{"formula": "HfBa2GeO6", "sg": "P4/mmm, tetragonal", "xc": "SevenNet-0 (machine-learned potential)", "lowest zone-center optical phonon frequency (negative if imaginary) [cm^-1]": -216.0}
{"formula": "Co4Ti3Mg", "sg": "R-3m, rhombohedral", "xc": "EAM (force field)", "lowest zone-center optical phonon frequency (negative if imaginary) [cm^-1]": 99.17}